Computed values

Task: estimate the r2SCAN+rVV10 result for Cs2KCuF6 (space group Fm-3m) (-0.8% biaxial strain in the (111) plane).
Answer: largest spin moment on one atom 1.231 μB, energy relative to the unstrained cell 0.483 meV/atom and mean in-plane stress, positive in tension -0.568 GPa

Task: estimate the r2SCAN+SOC result for Al₃CuRu₂ (space group No. 65).
Answer: calculated band gap 0.0 eV

Task: estimate the HSE result for AlLaZn (space group No. 74).
Answer: density of states within about 0.2 eV of the Fermi level 0.463 states/eV per atom

Task: estimate the HSE12s result for ZrAuIn (space group F-43m).
Answer: calculated smallest direct gap 0.794 eV

Q: What does DD-RSH-CAM give for Pb3Zn2Se5 (space group R3m)?
A: The calculated band gap is 1.3 eV.

Task: estimate the HSE result for F₆SrV (space group No. 166) (-1% isotropic strain within the (11-20) plane).
Answer: lattice constant a 7.179 Å, lattice constant c 6.853 Å, density 4.060 g/cm³, mean distance to the nearest neighbour 1.931 Å, shortest distance from F to its first shell of neighbours 1.825 Å and longest distance from F to its first shell of neighbours 1.847 Å

Task: estimate the DFT-LDA result for Ag₃CuSn₂Y₄ (space group No. 8) (remark: doubtful: it includes the strain energy of another functional's geometry).
Answer: energy of formation -0.5 eV/atom

Q: What does r²SCAN give for Zn2STe (space group I-42d)?
A: The mean electronic relative permittivity is 6.775, the long-wavelength refractive index (mean over directions) is 2.603 and the birefringence (extraordinary less ordinary index) is 0.019.

Q: What does GGA-PBEsol give for ordered ZnS₀.₅Se₀.₅ (space group No. 156) (external pressure of 4 GPa) (remark: without LO-TO splitting)?
A: The top optical phonon is 329 cm-1.

Q: What does DFT-LDA give for Au₂BaGa₂Mg (space group No. 164)?
A: The density of states within about 0.2 eV of the Fermi level is 0.460 states/eV per atom.

Task: estimate the GGA-PBEsol result for BaSrPdZn (space group R3m).
Answer: bulk modulus 22 GPa

Q: What does HSE give for PtTa (space group No. 51)?
A: The density of states within about 0.4 eV of the Fermi level is 0.604 states/eV per atom and the highest zone-centre vibration of the computed cell is 199.2 cm⁻¹.

Q: What does r²SCAN give for Zn2SiO4 (space group I-42m)?
A: The lattice constant a is 4.727 Å, the lattice constant c is 7.693 Å, the density is 4.306 g/cm³ and the mean distance to the nearest neighbour is 1.728 Å.
As measured, Zn2SiO4 (willemite, R-3) has a density of 3.9 g/cm³.

Task: estimate the HSE result for CuGaLaNi (space group No. 160) (uniaxial strain ε = +1.5% along [1-100]).
Answer: density of states within about 0.2 eV of the Fermi level 0.603 states/eV per atom, mean Fermi velocity 4.525 10⁵ m/s, energy relative to the unstrained cell 0.998 meV/atom and uniaxial stress, positive in tension 1.226 GPa

Q: What does DFT-LDA give for WRu3Si4 (space group R3) (+2.25% shear strain between [11-20] and [1-100])?
A: The density of states within about 0.2 eV of the Fermi level is 0.571 states/eV per atom, the energy relative to the unstrained cell is 2.528 meV/atom and the shear stress is 2.739 GPa.

Task: estimate the GGA-PBEsol result for BaPtAu4 (space group Cmmm) (at 1 GPa).
Answer: density of states within about 0.2 eV of the Fermi level 0.284 states/eV per atom

Q: What does SevenNet-0 (machine-learned potential) give for AgAl₄Ni₂Rh (space group No. 123)?
A: The elastic constant C44 is 41.20 GPa, the Poisson's ratio (Hill average) is 0.425, the longitudinal speed of sound in a polycrystal is 5.051 km/s, the transverse speed of sound in a polycrystal is 1.822 km/s and the elastic Debye temperature is 258.8 K.

Task: estimate the r²SCAN result for ordered In₀.₅Al₀.₅N (space group No. 160) (+1.6% isotropic strain within the (10-10) plane).
Answer: lattice constant a 3.286 Å, lattice constant c 16.69 Å, density 5.347 g/cm³, mean distance to the nearest neighbour 1.960 Å, shortest distance from N to its first shell of neighbours 1.872 Å and longest distance from N to its first shell of neighbours 2.208 Å

Q: What does DFT-LDA give for AlNbPd₂ (space group No. 123) (external pressure of 8 GPa) (remark: without LO-TO splitting)?
A: The top optical phonon is 348 cm-1.

Task: estimate the r2SCAN+SOC result for NTi (space group No. 194).
Answer: density of states within about 0.2 eV of the Fermi level 0.484 states/eV per atom and energy relative to the rocksalt structure 112.7 meV/atom

Q: What does r²SCAN give for Pd9AlIn2 (space group Immm)?
A: The volume is 16 Å³/atom.

Task: estimate the HSE result for Mg4La5Y3 (space group I4/mmm).
Answer: calculated band gap 0.0 eV

Task: estimate the r²SCAN result for SrMg2Zn2 (space group C2/m).
Answer: density of states within about 0.2 eV of the Fermi level 0.605 states/eV per atom, Drude plasma energy (mean over directions) 5.218 eV and resistivity times mean free path, ρλ (mean over directions) 13.09 10⁻¹⁶ Ω m²

Q: What does r²SCAN give for AgAlO₂S₂Zn₂ (space group No. 42) (remark: doubtful)?
A: The mean electronic relative permittivity is 5.171 and the long-wavelength refractive index (mean over directions) is 2.274.